Calculations on cubic Ta4SiC3 in Pm-3m with MACE-MPA-0 (machine-learned potential) (remark: doubtful: the cell and its end members may not have kept one structure) yield a TaC–TaSi mixing energy (Fm-3m endmembers as reference) of 306.2 meV per atom.